Simulation summary

formula; symmetry; method; result; expt.
Bi4O3(BO3)2; P21/c; r2SCAN+rVV10; "ρ_calc 8.27 g/cm^3; E_compound − E_competing phases -13 meV/atom; cohesive energy (E_coh) 5.05 eV per atom"; -
InSb7(PO4)8; Cm, No. 8; rev-vdW-DF2; "ρ_calc 4.41 g/cm^3; E_compound − E_competing phases 19 meV/atom"; -
YHf3Ir2; Pmc2_1, No. 26; r²SCAN; "ρ_calc 13.36 g/cm^3; E_compound − E_competing phases 22 meV/atom; cohesive energy (E_coh) 7.05 eV per atom; density of states at the Fermi energy 0.80 per eV per atom"; -
BaS2; C2/c, No. 15; r²SCAN; "ρ_calc 3.74 g/cm^3; E_compound − E_competing phases -8 meV/atom; cohesive energy (E_coh) 4.32 eV per atom"; density 3.84 g/cm³ (YbS2 type, single crystal, X-ray density, X-ray diffraction)
CdIn2GeN4; I-42m, No. 121; r²SCAN; "ρ_calc 6.83 g/cm^3; E_compound − E_competing phases 13 meV/atom; cohesive energy (E_coh) 3.70 eV per atom"; -
Pd4SiSb; Pnma, No. 62; r2SCANh; "ρ_calc 10.01 g/cm^3; E_compound − E_competing phases 53 meV/atom"; -
FeSi-type OsSi; P2_13, No. 198; r²SCAN; "ρ_calc 13.46 g/cm^3; E_compound − E_competing phases -2 meV/atom; cohesive energy (E_coh) 6.73 eV per atom"; density 13.704 g/cm³ (X-ray)
SiSe; Pmna, No. 53; r²SCAN; "ρ_calc 3.19 g/cm^3; E_compound − E_competing phases 62 meV/atom; cohesive energy (E_coh) 3.93 eV per atom"; -
RbCu2Sb2; I4/mmm, No. 139; r²SCAN; "ρ_calc 6.29 g/cm^3; E_compound − E_competing phases 89 meV/atom; cohesive energy (E_coh) 2.89 eV per atom; density of states at the Fermi energy 0.31 per eV per atom"; -
LiCo3Ga4; Pmmm, No. 47; r²SCAN; "ρ_calc 7.92 g/cm^3; E_compound − E_competing phases 57 meV/atom; cohesive energy (E_coh) 3.57 eV per atom; density of states at the Fermi energy 0.34 per eV per atom"; -
HfRu3Ga2; P-3m1, No. 164; r²SCAN; "ρ_calc 11.80 g/cm^3; E_compound − E_competing phases -30 meV/atom; cohesive energy (E_coh) 5.74 eV per atom; density of states at the Fermi energy 0.59 per eV per atom"; -
MgGa2SnN4; I-4, No. 82; r²SCAN; "ρ_calc 5.60 g/cm^3; E_compound − E_competing phases 34 meV/atom; cohesive energy (E_coh) 4.27 eV per atom"; -